According to CHGNet 0.3.0 (machine-learned potential), orthorhombic Nb3CrN4 (space group Imm2, no. 44) (-1% (010) biaxial strain) has a volume of 10.4 Å³/atom.

At the PET-OMat-S (machine-learned potential) level, CaPd2P2 (space group I4/mmm) (+3% biaxial strain in the (001) plane) shows a volume of 17.5 Å³/atom.